Simulation summary

## Cu2P2Zr (space group No. 164), (0001) facet, 12.2 Å film
DFT-PBEsol results
electron work function: 4.65 eV

## CaCo2P2 (space group I4/mmm), (100) surface, 3.8 Å film
DFT (LDA) results
electron work function: 4.16 eV

## HfTiS4 (space group Cmmm), (010) surface, 4.2 Å film
DFT-r2SCAN results
electron work function: 6.09 eV

## ordered W0.5Mo0.5GeSi, (100)-cut slab, about 8 Å thick (on the ordered crystal's own axes)
DFT-PBEsol results
electron work function: 4.51 eV

## Nb2Zr (space group No. 69), (010) facet, 19.7 Å film
PW91 results
electron work function: 4.31 eV

## SiTeZr (space group No. 129), (100) facet, 5.5 Å film
DFT-PBE results
electron work function: 4.41 eV

## Fe2S3 (space group No. 167), (0001) facet, 4.6 Å film
r2SCAN+rVV10 results
remark: doubtful
electron work function: 5.84 eV

## NbNiSi (space group F-43m), (110) surface, 8.0 Å film
WC results
remark: doubtful
electron work function: 4.48 eV

## Al5In2 (space group No. 12), (100) facet, 13.4 Å film
DFT (LDA) results
electron work function: 4.28 eV

## C3Ta2Ti (space group No. 164), (10-10) facet, 5.4 Å film
DFT-PBE results
electron work function: 4.45 eV

## lautite (AsCuS), (001) facet, 8.0 Å film
DFT-r2SCAN results
electron work function: 5.00 eV

## rock-salt HfN, (001) facet, 13.6 Å film
DFT-PBEsol results
electron work function: 2.41 eV
experiment: HfN (Fm-3m): work function = 3.7 eV

## LiMg2Sn (space group No. 8), (010) facet, 5.0 Å film
DFT-PBEsol results
electron work function: 3.09 eV

## O2V, (100)-cut slab, about 9 Å thick, with S for the outermost O
DFT-r2SCAN results
electron work function: 6.23 eV

## SnTe8Ti2Zr (space group No. 10), 2D slab, 2 layers
DFT-r2SCAN results
electron work function: 5.09 eV

## C3PbSi3Sn, 2D slab
PW91 results
remark: doubtful
electron work function: 4.64 eV

## SbVN2Cl2 (space group R3m), sheet, 2 layers
PBE+D3(BJ) results
remark: doubtful
electron work function: 5.80 eV

## AsPtSr (space group No. 194), (11-20) facet, 6.3 Å film
RPBE results
electron work function: 3.22 eV

## Co, (001)-cut slab, about 9 Å thick, with Cu for the outermost Co
DFT-PBEsol results
electron work function: 4.66 eV

## alpha-Zr (space group P63/mmc), (11-20) surface, 9.6 Å film
DFT-r2SCAN results
electron work function: 3.08 eV
experiment: Zr (hcp, P63/mmc): work function = 4.1 eV (298.15 K)

## InLi (space group No. 221), (110) facet, 14.2 Å film
r2SCAN+D4 results
remark: doubtful
electron work function: 3.49 eV

## CoNiPtRu (space group No. 99), (110) facet, 3.7 Å film
DFT-r2SCAN results
remark: doubtful
electron work function: 5.00 eV

## B2 RuSi, (110) facet, 8.2 Å film
DFT-PBEsol results
electron work function: 4.99 eV

## AlAs, (110) film, about 14 Å thick, with N for the outermost As
PBE+D3(BJ) results
electron work function: 4.66 eV